DFT results

## orthorhombic La$_2$InGa$_2$ [Cmmm, orthorhombic]
r2SCAN meta-GGA results
interband ε2 (3 eV): 14
interband ε2 (5 eV): 8.1

## Ho3Pd2Ga9 [Immm]
r2SCAN meta-GGA results
interband ε2 (3 eV): 18
interband ε2 (5 eV): 8.3

## monoclinic NbNiB [C2/m, monoclinic]
r2SCAN meta-GGA results
interband ε2 (0.5 eV): 56
interband ε2 (0.75 eV): 47
interband ε2 (1 eV): 46
interband ε2 (1.25 eV): 33
interband ε2 (1.5 eV): 25
interband ε2 (2 eV): 20

## orthorhombic Mg$_2$RhPt$_5$ [Pbam, orthorhombic]
r2SCAN meta-GGA results
interband ε2 (0.5 eV): 54
interband ε2 (0.75 eV): 42
interband ε2 (1 eV): 49
interband ε2 (1.25 eV): 41
interband ε2 (1.5 eV): 34
interband ε2 (2 eV): 21

## rhombohedral Sc$_4$RhZn$_2$Al [R$\bar{3}$m, rhombohedral]
r2SCAN meta-GGA results
interband ε2 (0.5 eV): 70
interband ε2 (0.75 eV): 41
interband ε2 (1 eV): 29
interband ε2 (1.25 eV): 20
interband ε2 (1.5 eV): 20
interband ε2 (2 eV): 16

## orthorhombic PdCuAg$_2$ [Pmma, orthorhombic]
r2SCAN meta-GGA results
interband ε2 (0.5 eV): 21
interband ε2 (0.75 eV): 11
interband ε2 (1 eV): 20
interband ε2 (1.25 eV): 22
interband ε2 (1.5 eV): 15
interband ε2 (2 eV): 13

## monoclinic Ca$_3$RhGa$_3$ [C2/m, monoclinic]
r2SCAN meta-GGA results
interband ε2 (0.5 eV): 55
interband ε2 (0.75 eV): 33
interband ε2 (1 eV): 24
interband ε2 (1.25 eV): 24
interband ε2 (1.5 eV): 23
interband ε2 (2 eV): 14

## cubic GdPd$_3$ [Pm$\bar{3}$m, cubic]
r2SCAN meta-GGA results
interband ε2 (0.5 eV): 3.6
interband ε2 (0.75 eV): 0.67
interband ε2 (1 eV): 0.37
interband ε2 (1.25 eV): 3.3
interband ε2 (1.5 eV): 14
interband ε2 (2 eV): 10

## tetragonal PdZnAl [I4mm, tetragonal]
r2SCAN meta-GGA results
interband ε2 (3 eV): 12
interband ε2 (5 eV): 7.6

## orthorhombic Pd$_8$SnBi$_2$ [Immm, orthorhombic]
r2SCAN meta-GGA results
interband ε2 (0.5 eV): 81
interband ε2 (0.75 eV): 47
interband ε2 (1 eV): 35
interband ε2 (1.25 eV): 29
interband ε2 (1.5 eV): 24
interband ε2 (2 eV): 19

## MoPd9Ag2 [P4/mmm]
r2SCAN meta-GGA results
interband ε2 (0.5 eV): 108
interband ε2 (0.75 eV): 74
interband ε2 (1 eV): 63
interband ε2 (1.25 eV): 46
interband ε2 (1.5 eV): 38
interband ε2 (2 eV): 27

## hexagonal Au$_2$InGa$_2$ [P6$_3$/mmc, hexagonal]
r2SCAN meta-GGA results
interband ε2 (3 eV): 10
interband ε2 (5 eV): 3.6

## tetragonal YAg$_6$Si$_2$ [P4/mmm, tetragonal]
r2SCAN meta-GGA results
interband ε2 (3 eV): 8.5
interband ε2 (5 eV): 5.9

## tetragonal Ca$_2$MgPd$_2$Ga$_5$ [P4/mbm, tetragonal]
r2SCAN meta-GGA results
interband ε2 (3 eV): 8.9
interband ε2 (5 eV): 6.1

## rhombohedral MgIn$_{12}$Bi$_6$ [R$\bar{3}$m, rhombohedral]
r2SCAN+rVV10 results
interband ε2 (3 eV): 12
interband ε2 (5 eV): 2.6

## cubic LiPd$_7$ [Fm$\bar{3}$m, cubic]
r2SCAN meta-GGA results
interband ε2 (3 eV): 9.3
interband ε2 (5 eV): 4.6

## Cu2Au6Zn [P42/mnm]
r2SCAN meta-GGA results
interband ε2 (0.5 eV): 80
interband ε2 (0.75 eV): 31
interband ε2 (1 eV): 14
interband ε2 (1.25 eV): 8.0
interband ε2 (1.5 eV): 5.2
interband ε2 (2 eV): 4.4

## tetragonal Ba$_2$PdO$_4$ [I4/mmm, tetragonal]
r2SCAN meta-GGA results
interband ε2 (0.5 eV): 1.9
interband ε2 (0.75 eV): 3.2
interband ε2 (1 eV): 3.5
interband ε2 (1.25 eV): 3.7
interband ε2 (1.5 eV): 4.9
interband ε2 (2 eV): 3.7

## Mg4Pd5Bi4 [R3m]
r2SCAN meta-GGA results
interband ε2 (0.5 eV): 61
interband ε2 (0.75 eV): 22
interband ε2 (1 eV): 13
interband ε2 (1.25 eV): 13
interband ε2 (1.5 eV): 9.6
interband ε2 (2 eV): 8.3

## monoclinic TiPt$_2$Zn$_3$ [C2/m, monoclinic]
r2SCAN meta-GGA results
interband ε2 (0.5 eV): 43
interband ε2 (0.75 eV): 38
interband ε2 (1 eV): 32
interband ε2 (1.25 eV): 33
interband ε2 (1.5 eV): 30
interband ε2 (2 eV): 26

## orthorhombic AgScSnSe$_4$ [Imma, orthorhombic]
r2SCAN+rVV10 results
interband ε2 (3 eV): 6.5
interband ε2 (5 eV): 9.9

## monoclinic La$_3$Sc$_2$S$_7$ [C2/m, monoclinic]
r2SCAN meta-GGA results
interband ε2 (3 eV): 1.6
interband ε2 (5 eV): 8.3

## rhombohedral BaIrPd$_2$Ga$_4$ [R$\bar{3}$m, rhombohedral]
r2SCAN meta-GGA results
interband ε2 (0.5 eV): 19
interband ε2 (0.75 eV): 22
interband ε2 (1 eV): 24
interband ε2 (1.25 eV): 23
interband ε2 (1.5 eV): 18
interband ε2 (2 eV): 13

## cubic SrCaAgGe [F$\bar{4}$3m, cubic]
r2SCAN meta-GGA results
interband ε2 (0.5 eV): 9.8
interband ε2 (0.75 eV): 34
interband ε2 (1 eV): 9.8
interband ε2 (1.25 eV): 9.7
interband ε2 (1.5 eV): 13
interband ε2 (2 eV): 18

## tetragonal CaSbSe$_2$F [P4/nmm, tetragonal]
r2SCAN+rVV10 results
interband ε2 (0.5 eV): 26
interband ε2 (0.75 eV): 27
interband ε2 (1 eV): 37
interband ε2 (1.25 eV): 49
interband ε2 (1.5 eV): 17
interband ε2 (2 eV): 7.3

## BaAg2Al3 [P6/mmm]
r2SCAN meta-GGA results
interband ε2 (0.5 eV): 18
interband ε2 (0.75 eV): 20
interband ε2 (1 eV): 25
interband ε2 (1.25 eV): 40
interband ε2 (1.5 eV): 35
interband ε2 (2 eV): 20

## tetragonal Sr$_2$Zn$_3$In$_4$Sn [P$\bar{4}$m2, tetragonal]
r2SCAN meta-GGA results
interband ε2 (3 eV): 16
interband ε2 (5 eV): 4.2

## orthorhombic YbPdIn$_4$ [Cmcm, orthorhombic]
r2SCAN meta-GGA results
interband ε2 (3 eV): 11
interband ε2 (5 eV): 4.4

## tetragonal MgWRh$_6$ [P4/mmm, tetragonal]
r2SCAN meta-GGA results
interband ε2 (3 eV): 24
interband ε2 (5 eV): 5.8

## rhombohedral BaPdAuZn [R3m, rhombohedral]
r2SCAN meta-GGA results
interband ε2 (0.5 eV): 55
interband ε2 (0.75 eV): 59
interband ε2 (1 eV): 34
interband ε2 (1.25 eV): 21
interband ε2 (1.5 eV): 15
interband ε2 (2 eV): 8.3

## hexagonal Zr$_3$Ni$_2$RuGa$_3$ [P$\bar{6}$2m, hexagonal]
r2SCAN meta-GGA results
interband ε2 (0.5 eV): 43
interband ε2 (0.75 eV): 38
interband ε2 (1 eV): 24
interband ε2 (1.25 eV): 14
interband ε2 (1.5 eV): 21
interband ε2 (2 eV): 20

## monoclinic CaAgZn [C2/m, monoclinic]
r2SCAN meta-GGA results
interband ε2 (3 eV): 4.2
interband ε2 (5 eV): 3.5